DFT results

Task: estimate the rev-vdW-DF2 result for Mo$_2$Sn$_2$S$_7$Se [P3m1] (in the unit cell of Sn$_2$Ge$_2$S$_7$Se).
Answer: mean distance to the nearest neighbour 2.539 Å and mean distance from the Mo site to its 6 nearest neighbours 2.490 Å

Task: estimate the DFT-PBEsol result for Co3NiGe4 [R3] (+1.6% biaxial strain in the (0001) plane, other dimensions held).
Answer: mean distance to the nearest neighbour 2.378 Å, shortest distance from Co to its first shell of neighbours 2.374 Å and longest distance from Co to its first shell of neighbours 2.896 Å

Q: What does DFT-PBEsol give for Al$_6$CuPt$_2$NiCo$_2$ [Pmm2] (+2.4% strain along the [001] axis, no transverse cell relaxation)?
A: The mean distance to the nearest neighbour is 2.527 Å, the shortest distance from Co to its first shell of neighbours is 2.478 Å and the longest distance from Co to its first shell of neighbours is 2.556 Å.

Task: estimate the DFT-PBE result for BST 50/50 (BaSrTi$_2$O$_6$) [Amm2] (+3% strain along the [010] axis, no transverse cell relaxation).
Answer: mean distance to the nearest neighbour 2.086 Å, shortest distance from Ba to its first shell of neighbours 2.804 Å and longest distance from Ba to its first shell of neighbours 2.977 Å

Q: What does DFT-PBEsol give for ScInAl2O6 [R3] (on the lattice of ScTiAl2O6)?
A: The mean distance to the nearest neighbour is 1.900 Å and the mean distance from the In site to its 6 nearest neighbours is 2.174 Å.

Q: What does DFT-r2SCAN give for ZrSnCaSrO$_6$ [F-43m] (remark: doubtful)?
A: The mean distance to the nearest neighbour is 2.204 Å, the lattice constant a is 8.175 Å and the mean distance from the Sn site to its 6 nearest neighbours is 2.029 Å.

Q: What does PBE+D3(BJ) give for Hg$_2$PbI$_6$ [R3m] (in the unit cell of PbCd$_2$I$_6$)?
A: The mean distance to the nearest neighbour is 3.099 Å and the mean distance from the Hg site to its 6 nearest neighbours is 3.043 Å.

Q: What does DFT-PBE give for MoWO$_6$ [Pmma] (under +1.2% shear between [100] and [001])?
A: The mean distance to the nearest neighbour is 1.822 Å, the shortest distance from W to its first shell of neighbours is 1.760 Å and the longest distance from W to its first shell of neighbours is 1.913 Å.